Simulation summary

r²SCAN run on TaNi₆In (space group P4/mmm, tetragonal), point defect Ag(Ni) (next to 2 In, 8 Ni and 2 Ta), 1-in-24 replacement finished: density of states within about 0.4 eV of the Fermi energy = 0.404 states/eV per atom
r²SCAN run on Ca₃Cu₄Si₂ (space group C2/m, monoclinic), point defect V(Ca) (q = 0) (13-fold site), 27-atom supercell finished: density of states within about 0.4 eV of the Fermi energy = 0.431 states/eV per atom
rev-vdW-DF2 run on γ-TiAl (space group P4/mmm) finished: density of states within about 0.4 eV of the Fermi energy = 0.900 states/eV per atom
r²SCAN run on La₄Au₃Ag (space group Pm, monoclinic) finished: density of states within about 0.4 eV of the Fermi energy = 0.839 states/eV per atom